First-principles data

Q: What does r²SCAN give for Cu3Ni2Ba (space group No. 63)?
A: The density is 7.48 g cm⁻³, the formation energy with respect to competing phases is 34 meV atom⁻¹, the cohesive energy of the solid is 3.82 eV/atom and the Fermi-level density of states is 0.72 per eV per atom.

Task: estimate the r2SCAN+rVV10 result for a (11-20) slab of hexagonal InHoO3.
Answer: surface energy per unit area 1.23 J/m2